We ran HSE06 ΔSCF on r²SCAN+rVV10 geometries on a surface Hf atom (bonded to 4 F and 4 O; 2.2 Å below the adsorbate-free surface's top heavy atom) beside intact adsorbed Mo(CO)6 on fluorinated m-HfO2(-111) slab with 18.3 F atoms per nm² of surface (areal coverage of 0.76 per square nanometer) (remark: its lab check passed, but had no case like this; the surface is metastable, as it has a lower form; its calibration, in a metal, may not carry over; a bond of the surface opens; less sure, as electrons probably drifted into a level that the hole pulls down; less sure for a transition metal in a compound) and found that its hafnium 4f7/2 ionisation energy referred to the adsorbate-free surface's vacuum level after calibration against a single measured line is 24.88 eV.